Q: What does GGA-PBEsol give for ScAlTa2O8 (space group Cmmm)?
A: The incompressibility is 212 GPa.

Task: estimate the GGA-PBEsol result for MgHe2TiF6 (space group Fm-3m).
Answer: incompressibility 83 GPa

Q: What does r²SCAN give for PtIrSi (space group F-43m)?
A: The incompressibility is 259 GPa.

Task: estimate the rVV10 result for Zr2S2SeTe (space group P3m1).
Answer: incompressibility 34 GPa

Q: What does PET-OMat-S (machine-learned potential) give for LiBa2NS (space group P4/mmm)?
A: The incompressibility is 44 GPa.

Task: estimate the GGA-PBEsol result for TaCo2B4 (space group Immm).
Answer: incompressibility 317 GPa

Task: estimate the GGA-PBEsol result for BaAl2PtAu (space group I4mm).
Answer: incompressibility 72 GPa

Task: estimate the BLYP result for LiHfRhPb (space group F-43m).
Answer: incompressibility 102 GPa

Task: estimate the EAM (force field) result for Ta2Pd (space group I4/mcm).
Answer: incompressibility 224 GPa

Task: estimate the r²SCAN result for MgSc2Sn (space group P4/mmm).
Answer: incompressibility 67 GPa

Task: estimate the PET-MAD-S 1.6 (machine-learned potential) result for La6SnSiC2 (space group Fm-3m).
Answer: incompressibility 68 GPa

Task: estimate the MACE-MPA-0 (machine-learned potential) result for PtAgCu2 (space group P4mm).
Answer: incompressibility 135 GPa